First-principles data

Task: estimate the LAK on r²SCAN geometries result for an O atom (bonded to 2 In, 1 Ga and 1 Zn; 2.92 Å from the defect) at an O vacancy holding one H (charge +1; as H on metal; the missing O was bonded to 3 In and 1 Ga; nearest metals Ga at 1.9 Å, In at 2.2 Å, In at 2.4 Å, In at 2.6 Å and Ga at 3.6 Å) in amorphous InGaZnO4 (a-InGaZnO4) (remark: such values missed their lab check; a learned potential made the glass; the sign means little, as η is near 1).
Answer: ¹⁷O NMR quadrupolar coupling parameter C_Q -1.09 MHz